Calculated properties

| crystal | theory | remark | intrinsic activation energy of the surface step, from the adsorbed reactant [eV] |
|---|---|---|---|
| *CH3C(C)CCH3 → *CH3C(C)CCH2 + *H over Ru(0001) | r2SCAN+rVV10//rev-vdW-DF2 | the same calculation in rev-vdW-DF2 missed its lab check | 0.35 |
| the reaction cyclo[C(CCH)CHCH(O)CHCHCH]* → cyclo[C(CC)CHCH(O)CHCHCH]* + H* on Mo(111) | RPBE//rev-vdW-DF2 | - | 0.41 |